First-principles data

tetragonal Zr2Fe; r²SCAN; volumetric mass density: 6.94 g/cm3; cohesive energy of the solid: 5.34 eV/atom; DOS(EF): 1.247 per eV per atom